crystal; space group; functional; remark; result
KBa8Pt4; C2/m; r²SCAN; the magnetic order is undecided; "largest atomic moment 0.04 μB; magnetisation 0.01 T; size of the spin polarisation at Fermi level 12 %"
EuIr2P2; P3221; r²SCAN; -; "largest atomic moment 6.75 μB; magnetisation 0.00 T; lead of parallel spins over the best other order -3 meV per magnetic atom"
Cs2PaF6; Cmcm; r²SCAN+rVV10; -; "largest atomic moment 0.80 μB; magnetisation 0.00 T; lead of parallel spins over the best other order -2 meV per magnetic atom"
Ag3V2O8; P-1; r²SCAN+U; -; "largest atomic moment 0.40 μB; magnetisation 0.00 T; lead of parallel spins over the best other order -24 meV per magnetic atom"
NdCoSi; P4/nmm; r²SCAN; 4f moments left out; "largest atomic moment 0.87 μB; magnetisation 0.00 T; size of the spin polarisation at Fermi level 0.00 %; lead of parallel spins over the best other order -10 meV per magnetic atom"
Ti3Au; Cmcm; r²SCAN; -; "largest atomic moment 1.10 μB; magnetisation 0.00 T; size of the spin polarisation at Fermi level 0.00 %"
Mg8V5O16; P-1; r²SCAN+U; -; "largest atomic moment 1.49 μB; magnetisation 0.00 T; lead of parallel spins over the best other order -31 meV per magnetic atom"
Ba2Al; C2/m; r²SCAN+rVV10; -; "largest atomic moment 0.12 μB; magnetisation 0.06 T; size of the spin polarisation at Fermi level 53 %"